According to r²SCAN, a free-standing 1.36 nm diameter [100] nanowire of TiSi2 (Cmcm) (36 atoms per repeat, as Ti12Si24, 300 K, current along the wire) (remark: not checked against measurements; magnetic here, unlike the bulk, perhaps spuriously; functionals differ widely on its moments; its moments gain little, and may vanish with more k-points) has a ballistic conductance (Fermi level shifted by -0.2 eV) of 8.35 G₀, a ballistic conductance (Fermi level shifted by -0.1 eV) of 8.82 G₀, a ballistic conductance (Fermi level shifted by +0.1 eV) of 7.15 G₀ and a ballistic conductance (Fermi level shifted by +0.2 eV) of 6.37 G₀.
At the RPBE on rescaled r²SCAN geometries level, a free-standing [110] nanowire (d = 1.05 nm) of Al$_{2}$Pt (No. 225) (periodic Al$_{14}$Pt$_{7}$ cell of 21 atoms, current parallel to the wire, at 300 K) (remark: not checked against measurements; partly reconstructed from the ideal cut) shows a ballistic conductance of 6.27 G₀, a ballistic conductance per cross-sectional area of 0.549 ×10¹⁵ S/m², a ratio to the bulk's ballistic conductance per area of 0.635 and a ratio to the bulk's conductivity (at the same constant relaxation time) of 0.552.
According to RPBE on rescaled r²SCAN geometries, a free-standing 0.99 nm diameter [010] nanowire of PdSi (Pnma) (18 atoms per repeat, as Pd9Si9, 300 K, current along the wire) (remark: not checked against measurements) has a ballistic conductance (Fermi level shifted by -0.2 eV) of 6.09 G₀, a ballistic conductance (Fermi level shifted by -0.1 eV) of 5.36 G₀, a ballistic conductance (Fermi level shifted by +0.1 eV) of 3.63 G₀ and a ballistic conductance (Fermi level shifted by +0.2 eV) of 5.59 G₀.
At the RPBE on rescaled r²SCAN geometries level, a free-standing 0.62 nm diameter [100] nanowire of Al3Hf (I4/mmm) (D022 structure, 7 atoms per repeat, as Al5Hf2, 300 K, current along the wire) (remark: not checked against measurements; very sensitive to the Fermi level; run without spin, though it may be magnetic) shows a ballistic conductance (Fermi level shifted by -0.2 eV) of 1.15 G₀, a ballistic conductance (Fermi level shifted by -0.1 eV) of 1.16 G₀, a ballistic conductance (Fermi level shifted by +0.1 eV) of 4.03 G₀ and a ballistic conductance (Fermi level shifted by +0.2 eV) of 3.72 G₀.
At the r²SCAN level, a free-standing [110] nanowire (d = 1.58 nm) of TiN (No. 225) (periodic Ti$_{31}$N$_{31}$ cell of 62 atoms, current parallel to the wire, at 300 K) (remark: not checked against measurements; magnetic here, unlike the bulk, perhaps spuriously) shows a ballistic conductance of 10.3 G₀, a ballistic conductance per cross-sectional area of 0.405 ×10¹⁵ S/m², a ratio to the bulk's ballistic conductance per area of 0.322, a ratio to the bulk's conductivity (at the same constant relaxation time) of 0.144 and a share of the ballistic conductance in the majority spin channel of 44 %.
According to RPBE on rescaled r²SCAN geometries, a free-standing [10$\bar{1}$0] nanowire (d = 0.82 nm) of TaSi$_{2}$ (No. 180) (periodic Ta$_{10}$Si$_{20}$ cell of 30 atoms, current parallel to the wire, at 300 K) (remark: not checked against measurements) has a ballistic conductance (Fermi level shifted by -0.2 eV) of 3.06 G₀, a ballistic conductance (Fermi level shifted by -0.1 eV) of 3.25 G₀, a ballistic conductance (Fermi level shifted by +0.1 eV) of 2.94 G₀ and a ballistic conductance (Fermi level shifted by +0.2 eV) of 3.30 G₀.
At the RPBE on rescaled r²SCAN geometries level, a free-standing 0.63 nm diameter [110] nanowire of Ru2Al3 (I4/mmm) (10 atoms per repeat, as Al6Ru4, 300 K, current along the wire) (remark: not checked against measurements) shows a ballistic conductance of 3.52 G₀, a ballistic conductance per cross-sectional area of 0.855 ×10¹⁵ S/m², a ratio to the bulk's ballistic conductance per area of 1.71, a ratio to the bulk's conductivity (at the same constant relaxation time) of 1.29 and a share of the ballistic conductance in the majority spin channel of 49 %.
At the RPBE on rescaled PBEsol geometries level, a free-standing [110] nanowire (d = 0.61 nm) of Ni (No. 225) (7-atom repeat unit, axial transport at 300 K) (remark: not checked against measurements) shows a ballistic conductance (Fermi level shifted by -0.2 eV) of 7.03 G₀, a ballistic conductance (Fermi level shifted by -0.1 eV) of 7.05 G₀, a ballistic conductance (Fermi level shifted by +0.1 eV) of 7.91 G₀ and a ballistic conductance (Fermi level shifted by +0.2 eV) of 6.67 G₀.
At the RPBE on rescaled r²SCAN geometries level, a free-standing [100] nanowire (d = 0.79 nm) of RhSi (No. 62) (periodic Rh$_{10}$Si$_{10}$ cell of 20 atoms, current parallel to the wire, at 300 K) (remark: not checked against measurements; partly reconstructed from the ideal cut) shows a ballistic conductance (Fermi level shifted by -0.2 eV) of 1.61 G₀, a ballistic conductance (Fermi level shifted by -0.1 eV) of 1.86 G₀, a ballistic conductance (Fermi level shifted by +0.1 eV) of 1.47 G₀ and a ballistic conductance (Fermi level shifted by +0.2 eV) of 1.92 G₀.
At the r²SCAN level, a free-standing [0001] nanowire (d = 0.87 nm) of NbSi$_{2}$ (No. 180) (periodic Nb$_{9}$Si$_{18}$ cell of 27 atoms, current parallel to the wire, at 300 K) (remark: not checked against measurements; partly reconstructed from the ideal cut; magnetic here, unlike the bulk, perhaps spuriously; functionals differ widely on its moments; another spin state competes; another spin state is nearly tied, and may conduct very differently; very sensitive to the Fermi level) shows a ballistic conductance (Fermi level shifted by -0.2 eV) of 1.52 G₀, a ballistic conductance (Fermi level shifted by -0.1 eV) of 1.09 G₀, a ballistic conductance (Fermi level shifted by +0.1 eV) of 1.69 G₀ and a ballistic conductance (Fermi level shifted by +0.2 eV) of 1.87 G₀.
According to PBEsol on rescaled r²SCAN geometries, a free-standing 0.44 nm diameter [0001] nanowire of Ti (P63/mmc) (4 atoms per repeat, 300 K, current along the wire) (remark: not checked against measurements; a lower magnetic state may have been missed) has a ballistic conductance (Fermi level shifted by -0.2 eV) of 2.79 G₀, a ballistic conductance (Fermi level shifted by -0.1 eV) of 1.58 G₀, a ballistic conductance (Fermi level shifted by +0.1 eV) of 1.61 G₀ and a ballistic conductance (Fermi level shifted by +0.2 eV) of 1.65 G₀.
According to r²SCAN, a free-standing [001] nanowire (d = 0.45 nm) of Pt$_{2}$Si (No. 139) (periodic Pt$_{4}$Si$_{2}$ cell of 6 atoms, current parallel to the wire, at 300 K) (remark: not checked against measurements; partly reconstructed from the ideal cut) has a ballistic conductance (Fermi level shifted by -0.2 eV) of 0.998 G₀, a ballistic conductance (Fermi level shifted by -0.1 eV) of 0.926 G₀, a ballistic conductance (Fermi level shifted by +0.1 eV) of 3.03 G₀ and a ballistic conductance (Fermi level shifted by +0.2 eV) of 3.98 G₀.
At the PBEsol + non-self-consistent spin-orbit coupling on rescaled r²SCAN geometries level, a free-standing [110] nanowire (d = 1.04 nm) of TaC (No. 225) (periodic Ta$_{12}$C$_{12}$ cell of 24 atoms, current parallel to the wire, at 300 K) (remark: not checked against measurements) shows a ballistic conductance of 6.23 G₀, a ballistic conductance per cross-sectional area of 0.576 ×10¹⁵ S/m², a ratio to the bulk's ballistic conductance per area of 0.534 and a ratio to the bulk's conductivity (at the same constant relaxation time) of 0.199.
At the PBEsol on rescaled r²SCAN geometries level, a free-standing [110] nanowire (d = 0.97 nm) of OsSi (No. 221) (periodic Os$_{12}$Si$_{12}$ cell of 24 atoms, current parallel to the wire, at 300 K) (remark: not checked against measurements) shows a ballistic conductance (Fermi level shifted by -0.2 eV) of 6.77 G₀, a ballistic conductance (Fermi level shifted by -0.1 eV) of 6.50 G₀, a ballistic conductance (Fermi level shifted by +0.1 eV) of 6.87 G₀ and a ballistic conductance (Fermi level shifted by +0.2 eV) of 6.67 G₀.
At the PBEsol on rescaled r²SCAN geometries level, a free-standing [0001] nanowire (d = 0.95 nm) of VSi$_{2}$ (No. 180) (periodic V$_{12}$Si$_{24}$ cell of 36 atoms, current parallel to the wire, at 300 K) (remark: not checked against measurements) shows a ballistic conductance (Fermi level shifted by -0.2 eV) of 2.60 G₀, a ballistic conductance (Fermi level shifted by -0.1 eV) of 2.32 G₀, a ballistic conductance (Fermi level shifted by +0.1 eV) of 3.00 G₀ and a ballistic conductance (Fermi level shifted by +0.2 eV) of 2.77 G₀.
At the PBEsol on rescaled r²SCAN geometries level, a free-standing [100] nanowire (d = 0.63 nm) of Ta$_{2}$Si (No. 140) (periodic Ta$_{8}$Si$_{4}$ cell of 12 atoms, current parallel to the wire, at 300 K) (remark: not checked against measurements) shows a ballistic conductance of 1.61 G₀, a ballistic conductance per cross-sectional area of 0.403 ×10¹⁵ S/m², a ratio to the bulk's ballistic conductance per area of 1.02, a ratio to the bulk's conductivity (at the same constant relaxation time) of 0.794 and a share of the ballistic conductance in the majority spin channel of 66 %.
At the RPBE on rescaled r²SCAN geometries level, a free-standing [10$\bar{1}$0] nanowire (d = 1.49 nm) of WC (No. 187) (periodic W$_{42}$C$_{42}$ cell of 84 atoms, current parallel to the wire, at 300 K) (remark: not checked against measurements; functionals differ widely on its moments; the k-mesh may miscount a channel) shows a ballistic conductance (Fermi level shifted by -0.2 eV) of 3.13 G₀, a ballistic conductance (Fermi level shifted by -0.1 eV) of 3.69 G₀, a ballistic conductance (Fermi level shifted by +0.1 eV) of 4.91 G₀ and a ballistic conductance (Fermi level shifted by +0.2 eV) of 5.00 G₀.
According to r²SCAN, a free-standing [110] nanowire (d = 0.57 nm) of AlOs (No. 221) (periodic Al$_{4}$Os$_{4}$ cell of 8 atoms, current parallel to the wire, at 300 K) (remark: not checked against measurements; partly reconstructed from the ideal cut; gapped, so only thermal carriers conduct and the value is very unsure) has a ballistic conductance of 0.407 G₀, a ballistic conductance per cross-sectional area of 0.124 ×10¹⁵ S/m², a ratio to the bulk's ballistic conductance per area of 0.0913 and a ratio to the bulk's conductivity (at the same constant relaxation time) of 0.0362.
According to PBEsol on rescaled r²SCAN geometries, a free-standing [110] nanowire (d = 1.14 nm) of AlTi (No. 123) (indices of the four-atom cell, 18 atoms per repeat (Al$_{9}$Ti$_{9}$), 300 K, axial current) (remark: not checked against measurements) has a ballistic conductance (Fermi level shifted by -0.2 eV) of 7.71 G₀, a ballistic conductance (Fermi level shifted by -0.1 eV) of 9.21 G₀, a ballistic conductance (Fermi level shifted by +0.1 eV) of 6.36 G₀ and a ballistic conductance (Fermi level shifted by +0.2 eV) of 5.94 G₀.
According to RPBE on rescaled r²SCAN geometries, a free-standing 0.6 nm diameter [110] nanowire of HfN (Fm-3m) (8 atoms per repeat, as Hf4N4, 300 K, current along the wire) (remark: not checked against measurements; very sensitive to the Fermi level) has a ballistic conductance of 1.31 G₀, a ballistic conductance per cross-sectional area of 0.345 ×10¹⁵ S/m², a ratio to the bulk's ballistic conductance per area of 0.305, a ratio to the bulk's conductivity (at the same constant relaxation time) of 0.127 and a share of the ballistic conductance in the majority spin channel of 56 %.
According to PBEsol + non-self-consistent spin-orbit coupling on rescaled r²SCAN geometries, a free-standing [100] nanowire (d = 1.3 nm) of HfSi$_{2}$ (No. 63) (periodic Hf$_{10}$Si$_{20}$ cell of 30 atoms, current parallel to the wire, at 300 K) (remark: not checked against measurements; partly reconstructed from the ideal cut) has a ballistic conductance (Fermi level shifted by -0.2 eV) of 3.58 G₀, a ballistic conductance (Fermi level shifted by -0.1 eV) of 2.44 G₀, a ballistic conductance (Fermi level shifted by +0.1 eV) of 5.52 G₀ and a ballistic conductance (Fermi level shifted by +0.2 eV) of 5.76 G₀.